## C2H4 adsorbed on Mo(110), with half a layer of O in threefold hollows (2×1), coverage 0.89 per nm², intact
r2SCAN+rVV10 results
remark: a bond of the surface opens
net Bader charge of the adsorbate: -0.59 e
ΔΦ: -0.34 eV

## Ni(CH3C(CH2)CH3)(tmeda)Cl adsorbed on Al/Ni-terminated NiAl(110), tmeda: tetramethylethylenediamine
rev-vdW-DF2 results
net Bader charge of the adsorbate: -0.10 e
adsorbate-induced work function change, one adsorbate per 1.64 nm²: -1.40 eV
highest harmonic vibrational frequency of the adsorbate: 3066 1/cm

## MeCHO adsorbed on Co(0001), with a full layer of H in fcc hollows, 1.19 intact molecules per nm²
r2SCAN+rVV10 results
remark: at best metastable, as a reacted form is lower in r2SCAN+rVV10
net Bader charge of the adsorbate: -0.02 e
ΔΦ: -0.28 eV
size of the Hirshfeld-partitioned spin moment on the adsorbed species: 0.00 μ_B

## HfCp2Cl2 adsorbed on Ru(0001), with a quarter layer of O in hcp hollows (2×2), 0.99 intact molecules per nm²
r2SCAN+rVV10 results
net Bader charge of the adsorbate: 0.16 e
ΔΦ: -1.44 eV

## ZrCp(NMe2)3 adsorbed on bare RuAl(110), 1.00 intact molecules per nm²
r2SCAN+rVV10 results
net Bader charge of the adsorbate: -0.29 e
ΔΦ: -1.52 eV

## TaF adsorbed on Si-terminated TaSi2(10-12)
rev-vdW-DF2 results
net Bader charge of the adsorbate: 0.60 e
adsorbate-induced work function change, one adsorbate per 1.53 nm²: 0.14 eV
highest harmonic vibrational frequency of the adsorbate: 625 1/cm

## Mo(CO)6 on an a-SiO2 slab with surface densities of 2.1 trimethylsiloxy and 2.1 OH per nm², 0.69 intact molecules per nm²
r2SCAN+rVV10 results
remark: one small patch, and a learned potential made the glass; the surface is metastable, as it has a lower form
net Bader charge of the adsorbate: -0.03 e
vacuum level shift upon adsorption: 0.22 eV

## TiCl4 adsorbed on Ge(100)-(2×1), with one OH and one H on each dimer, and every OH on the same side of the row, coverage 0.78 per nm², intact
r2SCAN+rVV10 results
net Bader charge of the adsorbate: -0.13 e
vacuum level shift upon adsorption: 0.68 eV

## HCl/a-InGaZnO4 with 6.9 surface OH groups per nm², 0.86 intact molecules per nm²
r2SCAN+rVV10 results
remark: one small patch, and a learned potential made the glass; the surface is metastable, as it has a lower form; at best metastable, as a reacted form is lower in r2SCAN+rVV10
net Bader charge of the adsorbate: 0.00 e
vacuum level shift upon adsorption: -0.29 eV

## VCl4 adsorbate on the clean (111) surface of copper, 1.14 intact molecules per nm²
r2SCAN+rVV10 results
net Bader charge of the adsorbate: -1.14 e
ΔΦ: 0.03 eV
size of the Hirshfeld-partitioned spin moment on the adsorbed species: 2.78 μ_B

## Ti(N(CH3)2)2(HCl)(NH2) adsorbed on N/Ti-terminated TiN(100)
rev-vdW-DF2 results
remark: some starts fell apart, so it may be short-lived
net Bader charge of the adsorbate: -0.24 e
adsorbate-induced work function change, one adsorbate per 1.07 nm²: -0.56 eV
highest harmonic vibrational frequency of the adsorbate: 3429 1/cm

## CH3CH2CH2C/Ir(111)
rev-vdW-DF2 results
net Bader charge of the adsorbate: -0.21 e
adsorbate-induced work function change, one adsorbate per 1.03 nm²: -0.57 eV
highest harmonic vibrational frequency of the adsorbate: 3014 1/cm

## SiCl4 on clean β-Si3N4(0001), 0.67 intact molecules per nm²
r2SCAN+rVV10 results
remark: the surface is metastable, as it has a lower form; at best metastable, as a reacted form is lower in r2SCAN+rVV10
net Bader charge of the adsorbate: -0.01 e
vacuum level shift upon adsorption: -0.50 eV

## cyclic surface species [CH2CH2CHCHCH] on the Al termination of Al3Ti(110)
rev-vdW-DF2 results
net Bader charge of the adsorbate: -0.81 e
adsorbate-induced work function change, one adsorbate per 1.4 nm²: -0.27 eV
highest harmonic vibrational frequency of the adsorbate: 3072 1/cm

## AlMe2(OiPr) adsorbed on Si0.5Ge0.5(100)-(2×1), with one H on each dimer atom, coverage 0.82 per nm², intact
r2SCAN+rVV10 results
remark: one random arrangement of the alloy; at best metastable, as a reacted form is lower in r2SCAN+rVV10
net Bader charge of the adsorbate: -0.01 e
vacuum level shift upon adsorption: 0.29 eV

## adsorbed H2O2 on 4H-SiC(0001):H with every surface Si site bearing one H, 1.02 intact molecules per nm²
r2SCAN+rVV10 results
remark: at best metastable, as a reacted form is lower in r2SCAN+rVV10
net Bader charge of the adsorbate: -0.02 e
vacuum level shift upon adsorption: 0.09 eV

## Ni(CH3N(CH2)CH2CH2N(CH3)CH3) adsorbed on Ni/Si-terminated NiSi(111)
rev-vdW-DF2 results
net Bader charge of the adsorbate: -0.64 e
adsorbate-induced work function change, one adsorbate per 1.16 nm²: -1.47 eV
highest harmonic vibrational frequency of the adsorbate: 3045 1/cm

## SiH2I2 adsorbed on bare C54-TiSi2(001), coverage 0.64 per nm², intact
r2SCAN+rVV10 results
remark: the thin slab distorts; the surface is metastable, as it has a lower form; at best metastable, as a reacted form is lower in r2SCAN+rVV10
net Bader charge of the adsorbate: -0.15 e
ΔΦ: -0.40 eV

## Hf(NEtMe)4 adsorbed on bare CoSi2(111), ending in a Si-Co-Si trilayer, 0.91 intact molecules per nm²
r2SCAN+rVV10 results
net Bader charge of the adsorbate: -0.70 e
ΔΦ: -2.09 eV

## SiH3SiHSiH3 adsorbate on Mo3Si(110), Si-terminated
rev-vdW-DF2 results
remark: an adsorbate has partly split
net Bader charge of the adsorbate: -0.39 e
adsorbate-induced work function change, one adsorbate per 1.35 nm²: -0.25 eV
highest harmonic vibrational frequency of the adsorbate: 2171 1/cm

## BF3/θ-TaN(0001) with a full monolayer of NH on the next-layer N positions, 1.12 intact molecules per nm²
r2SCAN+rVV10 results
remark: an idealized termination; a bond of the surface opens
net Bader charge of the adsorbate: -0.11 e
ΔΦ: 1.80 eV

## SiF adsorbate on NbSi2(10-12), Si-terminated
rev-vdW-DF2 results
net Bader charge of the adsorbate: -0.22 e
adsorbate-induced work function change, one adsorbate per 1.53 nm²: 0.07 eV
highest harmonic vibrational frequency of the adsorbate: 823 1/cm

## OH adsorbed on CsCl-type RuSi(110) with Ru/Si termination
rev-vdW-DF2 results
net Bader charge of the adsorbate: -0.81 e
adsorbate-induced work function change, one adsorbate per 0.97 nm²: -0.04 eV
highest harmonic vibrational frequency of the adsorbate: 3679 1/cm

## HNMe2 adsorbed on fluorinated β-Ga2O3(010), with 2.9 terminal F and 8.7 bridging F per nm², 0.73 intact molecules per nm²
r2SCAN+rVV10 results
remark: the surface is metastable, as it has a lower form
net Bader charge of the adsorbate: 0.25 e
vacuum level shift upon adsorption: -0.91 eV